Computed values

LDA run on Ca-substituted polar orthorhombic Hf0.75Zr0.25O2 with Ca on 6.25% of cation sites and 3.12% of the O sites vacant to compensate it, zero external stress, single Hf23Zr7Ca2O62 SQS cell, concerted ferroelectric switching by O migration across the cation layers via Pbcm (remark: not checked against measurements) finished: energy barrier to polarisation reversal, ΔE_b = 146.8 meV per formula unit, total energy change on polarization reversal with the dopant configuration frozen = -3.0 meV per formula unit, half the switched polarization along c = 64.3 μC cm⁻²
r²SCAN run on beta-Si3N4 (space group P63/m), Hf on Si's site next to Hf on Si's site, charge 0 (remark: such values missed their lab check) finished: N 1s XPS binding energy shift from the pristine host (initial-state approximation, one atom 4.1 Å away from the defect center) = 0.77 eV, Si 2p XPS binding energy shift from the pristine host (initial-state approximation, one atom 4.2 Å away from the defect center) = -0.09 eV
r2SCAN+rVV10 run on polar orthorhombic (Pca21) HfO2 with Gd on 6.25% of the cation sites and compensating vacancies on 1.56% of the O sites, clamped to the polar phase's (001) plane at 0% biaxial strain, in its own lowest orientation, one quasi-random Hf30Gd2O63 cell finished: ECN of Gd = 6.4, average bond length of Gd = 2.290 Å, ECN of Hf = 6.7, average bond length of Hf = 2.129 Å, ECN of O = 3.4, average bond length of O = 2.134 Å
harmonic transition-state theory on r2SCAN+rVV10//rev-vdW-DF2 run on SiH2Cl2* → SiH2Cl* + Cl* on Si-terminated C54-TiSi2(111) with 5.9 I/nm² preadsorbed, in-plane cell area 1.36 nm² (remark: the same calculation in rev-vdW-DF2 missed its lab check on clean surfaces' barriers; the surface itself rearranges; the layer has a lower arrangement that the search missed; counts from the reactant's rearranged layer; the saddle is mainly another motion than the bond's breaking) finished: base-10 logarithm of the per-site reverse rate constant in s⁻¹ at 300 °C and unit coverages = 2.8
harmonic transition-state theory on r2SCAN+rVV10//rev-vdW-DF2 run on the reaction Co(tmeda)Cl2* + SiH3* → Co(tmeda)Cl* + SiH3Cl* on Si-terminated CoSi2(111), tmeda: tetramethylethylenediamine (remark: the same calculation in rev-vdW-DF2 missed its lab check on barriers; only an estimate, as no saddle converged) finished: log10 of the forward rate constant in site⁻¹ s⁻¹ at 200 °C and unit coverages = 3.5, log10 of the forward rate constant in site⁻¹ s⁻¹ at 300 °C and unit coverages = 5.3, log10 of the forward rate constant in site⁻¹ s⁻¹ at 400 °C and unit coverages = 6.7
r²SCAN run on silicon (Si), gold–oxygen defect pair (Au_Si–O_i), ground-state configuration in each charge state finished: acceptor level (-1/0) above E_v = 0.55 eV, pressure coefficient of ε(0/-1) − E_V = -3 meV/GPa, d(E_C − E_T)/dp, 0/-1 level = -15 meV/GPa
rev-vdW-DF2 on r2SCAN+rVV10 geometries run on amorphous SiO2 (densified), reaction Si-O + H2 → Si-H + H-O of one molecule with one Si-O bond, lowest identified by screening such bonds (remark: the same calculation in r2SCAN+rVV10 missed its lab check on reaction energies; the glass is a bond-switching model) finished: Δ_rE relative to the infinitely separated molecule and glass, negative if exoergic = 0.28 eV
ωB97M-V//r2SCAN+rVV10 run on GaF3(01-12) at its fivefold site, reaction GaBr* + F* + SiBr4(g) → GaBr2* + SiFBr3(g) at a top Ga atom (originally bonded to 5 F), 2.01 nm² cell (remark: not checked against measurements; a state may be metastable) finished: reaction energy of ligand uptake = -0.37 eV
HSE06 on r2SCAN geometries run on a-InZnO (In:Zn = 5:1), In atom (bonded to 6 O; 2.86 Å from the defect) at interstitial H (charge -1; as a hydroxyl; nearest metals In at 2.5 Å, In at 2.5 Å, In at 2.6 Å, In at 2.9 Å and In at 2.9 Å) (remark: such values missed their lab check, which had only other elements; a learned potential made the glass; the structure isn't a minimum in HSE06; it may ionize in a larger cell; metals trap two of the electrons, and in HSE06 such forms are almost never as stable as charge +1; includes a lasting rearrangement of the glass) finished: ¹¹⁵In quadrupolar coupling constant C_Q = 407 MHz
rev-vdW-DF2 on r2SCAN+rVV10 geometries run on amorphous SiOₓ with x = 1.75 (modelled as Si40O70), reaction Si-Si + HCl → Si-Cl + H-Si of one molecule with one Si-Si bond, at one 2.35 Å bond picked for a low transition state, with the attacked Si bonded to 3 O and 1 Si, and the leaving Si to 3 O and 1 Si at angles of 102°, 103° and 132° to the bond (remark: barely checked against measurements; the glass is a bond-switching model; probably about 0.2 eV too low, to judge by coupled cluster on molecules; the highest of 2 saddles) finished: TS energy (relative to the isolated molecule and bare glass) = 1.11 eV, activation energy relative to the molecule's lowest-energy state next to the bond = 1.40 eV
RPBE//rev-vdW-DF2 run on the reaction H2* → 2 H* on Mo(110) precovered with 2.3 acac per nm², 1.75 nm² cell, acac: acetylacetonate (remark: the layer has a lower arrangement that the search missed) finished: activation energy (E_a) relative to the adsorbed reactant state = 0.02 eV, E_a,rev (from separately adsorbed products) = 0.76 eV, energy of the activated complex relative to the reactant in the gas phase = -0.05 eV
optB86b-vdW run on an antiparallel bilayer of Bi2Se3 sliding from AbCaB CbAcB to AbCaB AcBaC stacking, sites lettered from the bottom, anions in capitals (remark: the same calculation in r2SCAN+rVV10 missed its lab check; sensitive to the choice of valence shells) finished: shear domain wall width (Frenkel-Kontorova model) = 3.30 nm
r2SCAN on HSE06 geometries run on c-indium oxide, germanium–zinc defect pair (Ge_In–Zn_In), charge +1, spin 1/2, on the In site with 6 O at a mean 2.18 Å and the In site with 6 O at a mean 2.19 Å, about C1 symmetry, nucleus: In with 6 O at 2.11 to 2.43 Å, 2.43 Å from the atom with the most spin (remark: a lower, rearranged state exists) finished: quadrupolar coupling constant C_Q of ¹¹⁵In = -125 MHz, integrated spin magnetization in the atom's Voronoi volume = -0.004 electrons
r2SCAN+rVV10 run on non-crystalline Zn2SiO4, reaction Si-O + CH3OH → Si-OCH3 + H-O of one molecule with one Si-O bond, pristine network, typical Si–O bond of 1.62 Å (attacked Si: 4 O, leaving O: 1 Si, 2 Zn at 120° and 141° to the bond) (remark: a learned potential made the glass) finished: Bader charge on Si at the site of attack = 3.23 e, net atomic charge of the leaving O from Bader analysis = -1.49 e
PBEsol on HSE06 geometries run on polar orthorhombic hafnium oxide (space group Pca2_1), tantalum–yttrium defect pair (Ta_Hf–Y_Hf), charge -1, spin 1/2, about C1 symmetry, nucleus: Hf with 7 O at 2.04 to 2.23 Å, 3.45 Å from the atom with the most spin (remark: the electron may be partly the host's own) finished: integrated spin magnetization in the atom's Voronoi volume = 0.013 electrons
LAK on r2SCAN geometries run on amorphous oxide with a metal composition of In:Ga:Zn = 1:4:1, O atom (bonded to 2 Ga and 1 Zn; 3.62 Å from the defect) at interstitial H (charge +1; as a hydroxyl; nearest metals Ga at 2.4 Å, Ga at 2.4 Å, Ga at 2.8 Å, Zn at 3.0 Å and Ga at 3.1 Å) (remark: such values missed their lab check; a learned potential made the glass) finished: ¹⁷O quadrupole coupling C_Q (eQV_zz/h) = 5.60 MHz